DFT results

[PBEsol] hydroxylated (0001) surface of α-Al₂O₃ at a bridging OH coverage of 15.3 nm⁻², band of the O-H stretch of hydrogen-bonded OH bonded to two Al (the lower in wavenumber of 2 such; one mode per cell) at the reacting site after the step O-SiMe3* + AlMe3 → O-AlMe2* + SiMe4 (earlier: SiMe3(NMe2) binds at O-H and loses NMe2 as HNMe2), in-plane cell area of 1.4 nm² (remark: not checked against measurements; the product may have lower forms): infrared intensity (per cell, field normal to the surface) = 270 km/mol
[PBEsol] (101)-oriented alpha-cristobalite SiO₂ with 4.9 Q3 Si-OH surface sites per nm², band of the skeletal bend at CH bonded to two C and Ru (mixed with the antisymmetric Ru-C stretch of CH bonded to two C and Ru; the lower in wavenumber of 2 such; 2 modes per cell) at the reacting site before the step O-Ru(C5H5)* + H2O + H2O → O-Ru(OH)* + CpH + H2O (earlier: RuCp2 binds at O-H and loses Cp as CpH), in-plane cell area of 1.6 nm² (remark: not checked against measurements; rough, from few k-points): infrared intensity (per cell, summed over both in-plane directions) = 1.2 km/mol